First-principles data

formula	space group	case	theory	remark	result
cubic Sc2O3	Ia-3	interstitial Ar	r²SCAN	the guest may have taken a host atom's site	shortest Ar–Sc bond length, q = +2 2.43 Å
amorphous In-Ga-Zn-O (In:Ga:Zn = 3:2:1)	-	O atom (bonded to 3 In and 2 Zn; 3.43 Å from the defect) at interstitial H (charge +1; as a hydroxyl; nearest metals Ga at 2.4 Å, Zn at 2.7 Å, In at 2.7 Å, Ga at 2.8 Å and In at 3.2 Å)	HSE06 on r2SCAN geometries	such values missed their lab check; a learned potential made the glass	¹⁷O quadrupole coupling C_Q (eQV_zz/h) -3.39 MHz
HfO2(-111) (monoclinic, clean surface)	-	one impact of a neutral 25 eV Br atom, perpendicular incidence, aimed 0.1 Å off the highest Hf atom, path 1.69 Å from O (at the top) and 0.10 Å from Hf (0.9 Å below the top), substrate at 0 K, at maximum force on the projectile	r²SCAN	not checked against measurements; one trajectory, not a mean	potential energy with respect to the substrate at rest and the projectile at infinite separation 17.65 eV
reaction Ru(acac)2(CO)2* + O* → Ru(acac)2(CO)* + CO2* on Ru(10-11)	-	acac: acetylacetonate	optB88-vdW//rev-vdW-DF2	this method puts whole depositions too far uphill	reaction energy for separately adsorbed reactants and products 0.34 eV